Simulation summary

## 3C-SiC [F-43m], Cu on Si's site, in its lowest form at each charge
r²SCAN results
remark: not checked against measurements
V_rel (q = 0): 3.1 Å3
formation energy sensitivity to equibiaxial tensile strain in the (001) plane for the defect with charge 0, ∂E_form/∂ε: -59 meV/%
dE_f/dε (uniaxial stress ∥ [110], tensile ε > 0, q = 0): -31 meV/%

## Si, substitutional Au (AuSi), lowest-energy structure taken separately for each charge
DD-r2SCAN results
remark: the spin is unsure
V_rel (q = 0): 2.3 Å3
biaxial strain coefficient of the defect formation energy ((001) plane, tensile positive), lowest value over all orientations, charge state 0: -139 meV/%
largest (most positive or least negative) strain derivative of the formation energy among defect orientations, (001) biaxial tension, q = 0: 42 meV/%
strain derivative of the defect formation energy for uniaxial stress along [110] (tensile strain positive), charge state 0, minimum over defect orientations: -110 meV/%
highest slope of formation energy vs. tensile strain among defect orientations, uniaxial stress along [110], charge 0: 20 meV/%